First-principles data

Q: What does rev-vdW-DF2//r²SCAN+rVV10 give for the etch step *RuF + *F → RuF2(g) (the Ru is an adatom, and takes F from the terrace) on Ru(0001) with 4.0 F per nm² on its terrace (1.01 nm² cell) (remark: not checked against measurements)?
A: The reaction energy to the adsorbed products, before desorption is 0.34 eV and the ΔE_r to the lowest-energy adsorbed product found is 0.19 eV.